## Ru6ScAs4 in P-6m2
r²SCAN results
CIELAB lightness L*: 79
a*: -2
CIELAB b*: 4
CIELAB chroma: 4

## ZnRh2Cr in Fm-3m
r²SCAN results
CIELAB lightness L*: 83
a*: -1
CIELAB b*: 4
CIELAB chroma: 4

## In4IrSr in Pmma
r²SCAN results
CIELAB lightness L*: 83
a*: -2
CIELAB b*: 3
CIELAB chroma: 3

## La3SnTe2 in Immm
r²SCAN+rVV10 results
CIELAB lightness L*: 66
a*: -2
CIELAB b*: 5
CIELAB chroma: 6

## ZrHfCa2As4 in P2/m
r²SCAN results
CIELAB lightness L*: 71
a*: 2
CIELAB b*: 18
CIELAB chroma: 18

## AuPd3 in I4/mmm
r²SCAN results
CIELAB lightness L*: 85
a*: 0.00
CIELAB b*: 5
CIELAB chroma: 5

## DyPdPb in P-62m
r²SCAN results
CIELAB lightness L*: 76
a*: 8
CIELAB b*: 3
CIELAB chroma: 8

## PtCeSi2 in Cmcm
r²SCAN results
CIELAB lightness L*: 76
a*: -1
CIELAB b*: 3
CIELAB chroma: 3

## Sc6AsTe3S2 in C2/m
r²SCAN results
CIELAB lightness L*: 65
a*: 7
CIELAB b*: 10
CIELAB chroma: 12

## Au4Sb2Te3 in C2/m
r²SCAN+rVV10 results
CIELAB lightness L*: 91
a*: 0.00
CIELAB b*: 2
CIELAB chroma: 2

## ScPtGa2 in Cmcm
r²SCAN results
CIELAB lightness L*: 77
a*: 2
CIELAB b*: 2
CIELAB chroma: 3

## Al4La3Ge4 in C2/m
r²SCAN results
CIELAB lightness L*: 77
a*: 4
CIELAB b*: 0.00
CIELAB chroma: 4